Calculated properties

At the r²SCAN level, F9 Mg2 Sn1 Tl3 (space group No. 164) shows an energy separation between the two highest valence bands of 1.05 eV. At the r²SCAN level, CsSnBO3 (space group P213) shows an energy separation between the two highest valence bands of 0.00 eV. At the r²SCAN level, La2O2(O2) (space group C2/m) shows an energy separation between the two highest valence bands of 0.29 eV. According to r2SCAN+rVV10, Br4 Pd1 Sr1 (space group No. 119) has an energy separation between the two highest valence bands of 0.00 eV. According to r2SCAN+rVV10, Br8 In1 La1 Sn2 (space group No. 10) has an energy separation between the two highest valence bands of 0.83 eV. At the r²SCAN level, Cu15 Nb2 S20 Ta3 (space group No. 111) shows an energy separation between the two highest valence bands of 0.00 eV. According to r2SCAN+rVV10, Cs4 K1 Na1 Sb2 (space group No. 187) has an energy separation between the two highest valence bands of 0.04 eV. At the r²SCAN level, Cu2 Hg1 S2 Se2 Si1 (space group No. 5) shows an energy separation between the two highest valence bands of 0.02 eV. According to r²SCAN, w-aluminum nitride has an energy separation between the two highest valence bands of 0.13 eV. At the r²SCAN level, Bi1 Cu1 S2 (space group No. 6) shows an energy separation between the two highest valence bands of 0.23 eV. At the r²SCAN level, K3 La2 O6 Tl1 (space group No. 12) shows an energy separation between the two highest valence bands of 0.00 eV. According to r2SCAN+rVV10, C17H15BrOS (space group No. 4) has an energy separation between the two highest valence bands of 0.00 eV. At the r²SCAN level, Cs1 F6 Ga1 Sr1 (space group No. 149) shows an energy separation between the two highest valence bands of 0.04 eV. At the r2SCAN+rVV10 level, C17H17FO2 (space group No. 2) shows an energy separation between the two highest valence bands of 0.20 eV. According to r²SCAN, LiP (lithium monophosphide) (space group No. 14) has an energy separation between the two highest valence bands of 0.24 eV. At the r²SCAN level, Al2O3 (alumina) (space group No. 163) shows an energy separation between the two highest valence bands of 0.00 eV.